First-principles data

We ran PBEsol on the (111) facet of L12 FePd₃ (No. 221) (t_film = 8.8 Å) and found that its surface energy per unit area is 1.76 J/m².

We ran PBEsol on the (100) facet of NiRuSi₄ (No. 12) (t_film = 6.2 Å) and found that its surface energy per unit area is 1.42 J/m².

We ran PET-OMat-S (machine-learned potential) on the (001) facet of marcasite LiO₂ (t_film = 6.6 Å) and found that its surface energy per unit area is 0.33 J/m².

We ran optB88-vdW on the (11-20) facet of Al₂Ga₃P₅ (No. 160) (t_film = 3.9 Å) (remark: doubtful: it includes the strain energy of another functional's geometry) and found that its surface energy per unit area is 0.83 J/m².

We ran PET-MAD-S 1.6 (machine-learned potential) on the (10-10) surface of Cd3Se2Te (P63mc) (7.6 Å film) and found that its surface energy per unit area is 0.27 J/m².

We ran PET-OMat-S (machine-learned potential) on the (110) surface of GeSiO4 (C2221) (10.2 Å film) and found that its surface energy per unit area is 1.07 J/m².

When the (100) surface of gamma-Nb4N3 (I4/mmm) (4.4 Å film) is calculated with PBEsol, the surface energy per unit area is 1.77 J/m².

We ran PBEsol on the (010) facet of Al₆NbTa (No. 12) (t_film = 7.7 Å) and found that its surface energy per unit area is 2.20 J/m².

When the (11-20) facet of 2H-AlN (t_film = 4.7 Å) is calculated with PBE, the surface energy per unit area is 2.31 J/m².

When the (0001) facet of Al₃Lu (No. 194) (t_film = 4.6 Å) is calculated with LDA (VWN) (remark: doubtful: it includes the strain energy of another functional's geometry), the surface energy per unit area is 1.36 J/m².

When the (11-20) facet of AlInSb₂ (No. 160) (t_film = 4.5 Å) is calculated with PET-MAD-S 1.6+D3(BJ) (machine-learned potential), the surface energy per unit area is 0.56 J/m².

We ran LDA on the (110) facet of beta-Y₂Si₂O₇ (No. 12) (t_film = 10.7 Å) (remark: doubtful: it includes the strain energy of another functional's geometry) and found that its surface energy per unit area is 1.36 J/m².

When the (11-20) facet of Al₃PAs₂ (No. 156) (t_film = 4.0 Å) is calculated with PBE+D3 (remark: doubtful: it includes the strain energy of another functional's geometry), the surface energy per unit area is 0.77 J/m².

When the (0001) facet of quartz (SiO₂) (No. 154) (t_film = 5.5 Å) is calculated with PBEsol, the surface energy per unit area is 2.39 J/m². As measured, SiO2 (quartz, P3121) has a mean surface energy of 0.78 J/m² (powder).

We ran EAM (force field) on the (100) facet of NiFe₄ (No. 12) (t_film = 11.5 Å) and found that its surface energy per unit area is 1.93 J/m².

When the (100) surface of NiFe (C2/m) (4.1 Å film) is calculated with LDA (remark: doubtful: it includes the strain energy of another functional's geometry), the surface energy per unit area is 2.60 J/m².

We ran PBEsol on the (110) facet of Ga₄CoTh (No. 63) (t_film = 8.0 Å) and found that its surface energy per unit area is 1.51 J/m².

When the (110) facet of TiHfSi₄ (No. 22) (t_film = 8.4 Å) is calculated with r²SCAN (remark: doubtful: it includes the strain energy of another functional's geometry), the surface energy per unit area is 2.22 J/m².

We ran r2SCAN+rVV10 on the (110) facet of AlRu₂Nb (No. 225) (t_film = 8.7 Å) (remark: doubtful: it includes the strain energy of another functional's geometry) and found that its surface energy per unit area is 3.08 J/m².

When the (010) facet of TaScO₄ (No. 2) (t_film = 5.1 Å) is calculated with MACE-MPA-0 (machine-learned potential), the surface energy per unit area is 1.63 J/m².

We ran PBE on the (100) facet of beta-NaFeO2-type ZnGeN₂ (t_film = 11.0 Å) and found that its surface energy per unit area is 1.56 J/m².

We ran PET-OMat-S (machine-learned potential) on the (110) facet of B2 CoSi (t_film = 5.8 Å) and found that its surface energy per unit area is 0.85 J/m².

When the (11-20) surface of MgCd2ZnS4 (P3m1) (6.0 Å film) is calculated with PBEsol, the surface energy per unit area is 0.46 J/m².

We ran PBE on the (001) facet of NbTi₂N₃ (No. 139) (t_film = 12.9 Å) and found that its surface energy per unit area is 1.31 J/m².